crystal & space group & functional & bulk modulus [GPa] \\
\hline
orthorhombic HfGeSi$_{2}$O$_{8}$ & Immm, No. 71 & PBEsol & 254 \\
BaPtZn2Sn & I4mm & PBEsol & 70 \\
cubic intermetallic MgGdCu$_{2}$ & Fm$\bar{3}$m, No. 225 & HSE06 & 65 \\
orthorhombic intermetallic TaNbNi & Ima2, No. 46 & HSE06 & 221 \\